DFT results

When TaMo₂ (No. 63) is calculated with PBEsol, the theoretical band gap is 0.00 eV.